Simulation summary

Compound, System, Method, Remark, "IR band strength gained per cell, quoted for a single line with the same peak height [km/mol]"
(10-10) surface of β-Si3N4 bearing 4.5 NH2 and 4.5 NH per square nanometer, "gain peak (mostly the bend of NH bonded to two Si) in the infrared difference spectrum (after less before, reacting groups only, field normal to the surface, 20 cm-1 line width) of the step N-H* + HfCl4 → N-HfCl3* + HCl, cell covering 1.3 square nanometres", r²SCAN+rVV10, not checked against measurements; the product may have lower forms, 1.4
H-covered Si(001)-2×1, "gain peak (mostly the antisymmetric stretch of H bonded to Ge and Si) in the infrared difference spectrum (after less before, reacting groups only, field normal to the surface, 20 cm-1 line width) of the step H* + H* → H2(g) (with both atoms from the first of two neighbouring top atoms that aren't dimerised (SiH-H and GeH-H); each site atom also has an outer H), 2.4 nm² cell", r²SCAN+rVV10, not checked against measurements; the product may have lower forms, 8.8